We ran r²SCAN on the (001) surface of altaite (lead telluride) (t_film = 19.3 Å) and found that its mean distance to the nearest neighbour is 3.107 Å, its distance between the film's outermost nuclei is 16.39 Å and its shortest distance between two atoms is 3.058 Å.

We ran GGA-PBEsol on the (100) surface of GaNbO₄ (gallium niobate) (space group C2/m) (t_film = 6.0 Å) and found that its mean distance to the nearest neighbour is 1.890 Å, its distance between the film's outermost nuclei is 4.228 Å and its shortest distance between two atoms is 1.840 Å.

When the (0001) surface of InCu3O2 (space group R-3m) (9.7 Å film) is calculated with GGA-PBEsol, the mean distance to the nearest neighbour is 1.926 Å, the distance between the film's outermost nuclei is 8.060 Å and the shortest distance between two atoms is 1.829 Å.

When a sheet of SnPt2S2Te3Se is calculated with r²SCAN, the mean distance to the nearest neighbour is 2.529 Å, the height between the outermost atoms is 3.220 Å, the lattice constant a is 6.596 Å, the lattice constant b is 6.605 Å, the mean distance from Se to its 3 nearest neighbours is 2.597 Å and the mean distance from Te to its 3 nearest neighbours is 2.756 Å.

When the (11-20) surface of Hf₃N₂ (space group R3m) (t_film = 4.8 Å) is calculated with GGA-PBE, the mean distance to the nearest neighbour is 2.098 Å, the distance between the film's outermost nuclei is 3.212 Å and the shortest distance between two atoms is 1.997 Å.

We ran PBE+D3(BJ) on an isolated sheet of BiInSb₂Te₆ (space group Cm) (2-layer) and found that its mean distance to the nearest neighbour is 3.000 Å, its height between the outermost atoms is 17.35 Å and its mean spacing of the layers is 9.983 Å.

We ran GGA-PBEsol on the (100) surface of Ge₂MoSi₂W (space group C2/m) (t_film = 16.0 Å) and found that its mean distance to the nearest neighbour is 2.601 Å, its distance between the film's outermost nuclei is 14.81 Å and its shortest distance between two atoms is 2.505 Å.

When the (11-20) surface of InGaSbAs (space group P3m1) (6.6 Å film) is calculated with GGA-PBE, the mean distance to the nearest neighbour is 2.575 Å, the distance between the film's outermost nuclei is 4.899 Å and the shortest distance between two atoms is 2.453 Å.

We ran r2SCAN+D3(BJ) on a sheet of Sb4Se3Te3 (space group C2/m) (1 layer) and found that its mean distance to the nearest neighbour is 2.884 Å, its height between the outermost atoms is 7.246 Å, its lattice constant a is 4.140 Å and its lattice constant b is 7.164 Å.

We ran GGA-PBE on a film, in (10-11) orientation, of LiNbO₃ (lithium niobate) (thickness ≈ 9 Å, Se substituted for the outermost O) and found that its mean distance to the nearest neighbour is 1.966 Å, its height between the outermost atoms is 9.578 Å and its distance from a replaced site to the nearest atom of the rest of the film is 2.362 Å.

When the (100) surface of ordered GaP₀.₄As₀.₆ (space group Imm2) (t_film = 5.9 Å) is calculated with GGA-PBEsol, the mean distance to the nearest neighbour is 2.378 Å, the distance between the film's outermost nuclei is 4.487 Å and the shortest distance between two atoms is 2.325 Å.

We ran GGA-PBEsol on the (110) surface of fcc gold (t_film = 10.1 Å) and found that its mean distance to the nearest neighbour is 2.817 Å, its distance between the film's outermost nuclei is 8.465 Å and its shortest distance between two atoms is 2.806 Å.

When the (100) surface of ordered CoGe₀.₅Si₀.₅ (space group P2₁) (t_film = 4.5 Å) is calculated with GGA-PBE, the mean distance to the nearest neighbour is 2.349 Å, the distance between the film's outermost nuclei is 3.140 Å and the shortest distance between two atoms is 2.300 Å.

We ran r²SCAN on the (001) surface of orthorhombic PdSn (t_film = 12.6 Å) and found that its mean distance to the nearest neighbour is 2.668 Å, its distance between the film's outermost nuclei is 11.70 Å and its shortest distance between two atoms is 2.634 Å.

We ran DFT-LDA on the (110) surface of Co₂MnTi (space group Fm-3m) (t_film = 4.0 Å) and found that its mean distance to the nearest neighbour is 2.301 Å, its distance between the film's outermost nuclei is 2.216 Å and its shortest distance between two atoms is 2.284 Å.

We ran GGA-PBEsol on the (100) surface of MoSi₂Ti (space group Pmn2₁) (t_film = 3.9 Å) and found that its mean distance to the nearest neighbour is 2.497 Å, its distance between the film's outermost nuclei is 2.292 Å and its shortest distance between two atoms is 2.489 Å.

We ran GGA-PBE on the (110) surface of fcc iridium (space group Fm-3m) (t_film = 5.5 Å) and found that its mean distance to the nearest neighbour is 2.569 Å, its distance between the film's outermost nuclei is 3.749 Å and its shortest distance between two atoms is 2.569 Å.

When the (11-20) surface of La₃LuO₆ (space group P3m1) (t_film = 3.9 Å) is calculated with GGA-PBE, the mean distance to the nearest neighbour is 2.188 Å, the distance between the film's outermost nuclei is 2.468 Å and the shortest distance between two atoms is 2.080 Å.

When the (111) surface of L12 Fe₃Pt (t_film = 4.3 Å) is calculated with GGA-PBE, the mean distance to the nearest neighbour is 2.601 Å, the distance between the film's outermost nuclei is 2.156 Å and the shortest distance between two atoms is 2.588 Å.

We ran GGA-PBE on the (100) surface of α-tungsten trioxide (space group P4/ncc) (t_film = 5.3 Å) and found that its mean distance to the nearest neighbour is 1.778 Å, its distance between the film's outermost nuclei is 4.931 Å and its shortest distance between two atoms is 1.721 Å.

We ran GGA-PBEsol on the (100) surface of Zr3Ga2 (space group P4/mbm) (14.5 Å film) and found that its mean distance to the nearest neighbour is 2.706 Å, its distance between the film's outermost nuclei is 13.14 Å and its shortest distance between two atoms is 2.560 Å.

We ran r²SCAN on the (001) surface of rock-salt NaCl (space group Fm-3m) (11.2 Å film) and found that its mean distance to the nearest neighbour is 2.779 Å and its distance between the film's outermost nuclei is 8.505 Å.

When the (100) surface of ordered Ga₀.₈Al₀.₂As (space group I-4) (t_film = 18.0 Å) is calculated with GGA-PBEsol, the mean distance to the nearest neighbour is 2.476 Å, the distance between the film's outermost nuclei is 16.90 Å and the shortest distance between two atoms is 2.436 Å.

When the (001) surface of Ru2Pt (space group Immm) (8.2 Å film) is calculated with GGA-PBEsol, the mean distance to the nearest neighbour is 2.590 Å, the distance between the film's outermost nuclei is 6.478 Å and the shortest distance between two atoms is 2.582 Å.

When the (110) surface of MoNiSi (space group F-43m) (7.9 Å film) is calculated with GGA-PBE, the mean distance to the nearest neighbour is 2.384 Å, the distance between the film's outermost nuclei is 5.951 Å and the shortest distance between two atoms is 2.331 Å.

We ran GGA-PBE on the (010) surface of NbO₅Ta (space group P2₁/m) (t_film = 3.9 Å) and found that its mean distance to the nearest neighbour is 1.858 Å, its distance between the film's outermost nuclei is 2.233 Å and its shortest distance between two atoms is 1.818 Å.

When the (100) surface of NZr₂ (space group P4₂/mnm) (t_film = 10.7 Å) is calculated with GGA-PBEsol, the mean distance to the nearest neighbour is 2.223 Å, the distance between the film's outermost nuclei is 9.671 Å and the shortest distance between two atoms is 2.127 Å.

When the (11-20) surface of AlB₂GaN₄ (space group P3m1) (t_film = 5.8 Å) is calculated with GGA-PBE, the mean distance to the nearest neighbour is 1.556 Å, the distance between the film's outermost nuclei is 4.831 Å and the shortest distance between two atoms is 1.446 Å.

We ran GGA-PBEsol on the (100) surface of ordered W₀.₅Mo₀.₅Si₂ (space group C2/m) (t_film = 7.8 Å) and found that its mean distance to the nearest neighbour is 2.533 Å, its distance between the film's outermost nuclei is 6.309 Å and its shortest distance between two atoms is 2.522 Å.

When the (11-20) surface of Al₄AsGaP₄ (space group R3m) (t_film = 7.8 Å) is calculated with r²SCAN, the mean distance to the nearest neighbour is 2.341 Å, the distance between the film's outermost nuclei is 6.551 Å and the shortest distance between two atoms is 2.316 Å.

We ran GGA-PBE on the (11-20) surface of WC-type vanadium nitride (t_film = 8.2 Å) and found that its mean distance to the nearest neighbour is 1.996 Å, its distance between the film's outermost nuclei is 6.656 Å and its shortest distance between two atoms is 1.903 Å.

We ran GGA-PBEsol on a film, in (110) orientation, of AgCuPtZn (around 9 Å in thickness, indices relative to the ordered structure's axes, outermost Ag exchanged for Pd) and found that its mean distance to the nearest neighbour is 2.590 Å, its height between the outermost atoms is 6.928 Å and its distance from a replaced site to the nearest atom of the rest of the film is 2.588 Å.